Calculated properties

## one iridium atom on an unsupported 1T-phase HfSe2 monolayer with one selenium vacancy on the upper side, transition state for permeation through the layer
r2SCAN+rVV10 results
energy cost of deforming the sheet: 1.16 eV

## one V atom on free-standing pristine hexagonal bilayer SiO2, at the transition state for passing through
r2SCAN+rVV10 results
energy cost of deforming the sheet: 0.28 eV

## Mo adatom on monolayer 1H-MoS2 (free-standing, one S vacancy in the upper face) under 2% biaxial tension, transition state for permeation through the layer
r2SCAN+rVV10 results
remark: the top is a crossing of two electronic states
energy cost of deforming the sheet: 2.99 eV

## one Li atom on suspended single-layer 1H-MoS2 with two vertically aligned S vacancies, one per face, transition state for permeation through the layer
r2SCAN+rVV10 results
remark: the path crosses beside the opening
energy cost of deforming the sheet: 2.23 eV